At the r²SCAN-D4/SMD//B3LYP-D4 with no outer waters and a literature proton hydration energy level, the aqueous-phase reaction Sr(C6H4O2)(H2O)6 + H2O → Sr(C6H4O2)(OH)(H2O)6⁻ + H⁺ (ligand, in any protonation state: catecholate) (remark: the same calculation in ωB97M-V/SMD missed its lab check; the method's mean absolute error on like measurements is 4.0 log units) shows a pK_a at 25 °C of 15.9.

At the PBE0-D3(BJ)/SMD//B3LYP-D4 with no outer waters and a literature proton hydration energy level, the ionization of [Sn(C2H4NO2)(OH)3(H2O)] in water to its conjugate base [Sn(C2H4NO2)(OH)4]⁻ and H⁺ (ligand, in any protonation state: glycinate) (remark: the same calculation in ωB97M-V/SMD missed its lab check; the method's mean absolute error on like measurements is 4.1 log units) shows a pK_a at 25 °C of 6.5.